Task: estimate the binary-encounter-Bethe (BEB) theory on G0W0 levels//ωB97X-D3(BJ) result for gaseous Hf(OMe)4(PMe3) (name: tetramethoxo(trimethylphosphine)hafnium) (remark: not checked against measurements).
Answer: total EI cross section (70 eV) 38.7 Å², total EI cross section (100 eV) 37.9 Å², total EI cross section (200 eV) 30.3 Å², total EI cross section (500 eV) 17.9 Å² and total EI cross section (1000 eV) 10.9 Å²

Task: estimate the binary-encounter-Bethe (BEB) theory on G0W0 levels//ωB97X-D3(BJ) result for gaseous Nb(NtBu)F2 (name: (tert-butylimido)difluoroniobium) (remark: not checked against measurements).
Answer: total EI cross section (70 eV) 20.4 Å², total EI cross section (100 eV) 20.3 Å², total EI cross section (200 eV) 16.7 Å², total EI cross section (500 eV) 10.1 Å² and total EI cross section (1000 eV) 6.18 Å²

Task: estimate the binary-encounter-Bethe (BEB) theory on G0W0 levels//ωB97X-D3(BJ) result for gaseous GeH2(OH) (name: dihydrido(hydroxo)germanium) (remark: not checked against measurements).
Answer: total EI cross section (70 eV) 6.36 Å², total EI cross section (100 eV) 6.13 Å², total EI cross section (200 eV) 4.81 Å², total EI cross section (500 eV) 2.80 Å² and total EI cross section (1000 eV) 1.69 Å²

Q: What does binary-encounter-Bethe (BEB) theory on G0W0 levels//ωB97X-D3(BJ) give for gaseous PH(OH) (name: hydrido(hydroxo)phosphorus) (remark: not checked against measurements)?
A: The total EI cross section (70 eV) is 6.01 Å², the total EI cross section (100 eV) is 5.81 Å², the total EI cross section (200 eV) is 4.58 Å², the total EI cross section (500 eV) is 2.68 Å² and the total EI cross section (1000 eV) is 1.62 Å².

Task: estimate the binary-encounter-Bethe (BEB) theory on G0W0 levels//ωB97X-D3(BJ) result for gaseous GaMe3(OMe2) (name: (dimethyl ether)trimethylgallium) (remark: not checked against measurements).
Answer: total EI cross section (70 eV) 21.2 Å², total EI cross section (100 eV) 20.7 Å², total EI cross section (200 eV) 16.7 Å², total EI cross section (500 eV) 10.1 Å² and total EI cross section (1000 eV) 6.21 Å²

Task: estimate the binary-encounter-Bethe (BEB) theory on G0W0 levels//ωB97X-D3(BJ) result for gaseous SeHF (name: fluorohydridoselenium) (remark: not checked against measurements).
Answer: total EI cross section (70 eV) 5.42 Å², total EI cross section (100 eV) 5.34 Å², total EI cross section (200 eV) 4.35 Å², total EI cross section (500 eV) 2.61 Å² and total EI cross section (1000 eV) 1.60 Å²

Task: estimate the binary-encounter-Bethe (BEB) theory on Hartree-Fock orbitals with an ωB97M-V threshold result for gaseous CoCl2(thf) (name: dichloro(tetrahydrofuran)cobalt) (remark: not checked against measurements).
Answer: total EI cross section (70 eV) 19.3 Å², total EI cross section (100 eV) 19.2 Å², total EI cross section (200 eV) 15.7 Å², total EI cross section (500 eV) 9.56 Å² and total EI cross section (1000 eV) 5.90 Å²

Task: estimate the binary-encounter-Bethe (BEB) theory on G0W0 levels//ωB97X-D3(BJ) result for gaseous GeMe3(dmae) (name: (2-dimethylaminoethoxy)trimethylgermane) (remark: not checked against measurements).
Answer: total EI cross section (70 eV) 29.4 Å², total EI cross section (100 eV) 28.5 Å², total EI cross section (200 eV) 22.5 Å², total EI cross section (500 eV) 13.1 Å² and total EI cross section (1000 eV) 7.92 Å²